Simulation summary

DFT (r2SCAN) predicts that substitutional Zr on the Al sublattice at the (211) twin boundary in θ-CuAl2 (Al substitutional site, 2.8 Å off the boundary plane, 1 solute/0.74 nm²) (remark: not checked against measurements) has a bulk-to-segregation-site energy difference for the solute, substitutional in bulk CuAl2 as reference (negative = exothermic segregation) of -0.21 eV.